Simulation summary

La2ThAlC (P4/mmm); DFT-PBEsol; net spin moment 0.00 μB per atom
Ba3PtZrS6 (C2/c, #15); DFT-r2SCAN; net spin moment 0.00 μB per atom
Ag3GeTe4 (I-42m); r2SCAN+rVV10; net spin moment 0.00 μB per atom
Ti4GeN2 (Cmcm, #63); DFT-r2SCAN; net spin moment 0.00 μB per atom
CsRbW3Tc3Sb3Se3 (P21/m, #11); r2SCAN+rVV10; net spin moment 0.00 μB per atom
OsSi2P4 (P1); DFT-r2SCAN; net spin moment 0.00 μB per atom
Ni2ZnGe3 (R-3m, #166); DFT-r2SCAN; net spin moment 0.00 μB per atom
Th3HfO8 (Pm-3m, #221); r2SCAN+rVV10; net spin moment 0.00 μB per atom
Ti2Ta2O9 (C2/c, #15); DFT-r2SCAN; net spin moment 0.00 μB per atom
TlCu4Mg7Al4Se16 (P2); DFT-r2SCAN; net spin moment 0.00 μB per atom
PbGd15O24 (R-3); DFT-r2SCAN (remark: the magnetic order is undecided); net spin moment 0.00 μB per atom
Co15OsAl15B (Cm); DFT-r2SCAN; net spin moment 0.01 μB per atom
Zr3Ti3W4Se9S11 (P3, #143); r2SCAN+rVV10; net spin moment 0.00 μB per atom
Ni3Pt2 (P-1, #2); DFT-r2SCAN; net spin moment 0.65 μB per atom
Lu2ReAl3 (P63/mmc, #194); DFT-r2SCAN; net spin moment 0.00 μB per atom
Hf5Ta2C6O2 (P-3m1, #164); DFT-PBEsol; net spin moment 0.00 μB per atom
Al4Mo5ReN12 (Amm2, #38); DFT-r2SCAN; net spin moment 0.00 μB per atom
AcRhSi3 (Cmmm, #65); DFT-r2SCAN; net spin moment 0.00 μB per atom
MAX-phase Mo2GaC; DFT-r2SCAN; net spin moment 0.00 μB per atom
Be2BPN4 (C2221, #20); DFT-r2SCAN; net spin moment 0.00 μB per atom
LaYO2 (R-3m, #166); DFT-PBEsol; net spin moment 0.00 μB per atom
SnGe2Si (Pc, #7); DFT-r2SCAN; net spin moment 0.00 μB per atom
Tl2Ca11Ge17O48 (P1, #1); DFT-HSE06; net spin moment 0.00 μB per atom
CaCuBi (P63/mmc, #194); r2SCAN+rVV10; net spin moment 0.00 μB per atom
CuBeAlO3 (R-3m, #166); DFT-r2SCAN; net spin moment 0.00 μB per atom
Ca2Ir3Ge5 (Ibam); DFT-r2SCAN; net spin moment 0.00 μB per atom
TbMg (Pm-3m); DFT-r2SCAN (remark: 4f moments left out); net spin moment 0.00 μB per atom
wurtzite-derived Mg2SbN3; r2SCAN+rVV10; net spin moment 0.00 μB per atom
Zr4Co4Si7 (I4/mmm, #139); DFT-r2SCAN; net spin moment 0.00 μB per atom
RhCuAl2 (Fm-3m, #225); r2SCAN+rVV10; net spin moment 0.00 μB per atom
RbLiO2 (P21/c); DFT-r2SCAN; net spin moment 0.00 μB per atom
CoNiSi4 (R-3m, #166); DFT-r2SCAN; net spin moment 0.00 μB per atom